Calculated properties

* aqueous [Cu(NO3)2(H2O)4], octahedral, doublet, ligand bound by 2 O; ligand, in any protonation state: nitrate: B3LYP-D4/C-PCM with no outer waters bond length from Cu to the ligand's O 2.055 Å, shortest bond length from Cu to water 2.001 Å, longest bond length from Cu to water 2.329 Å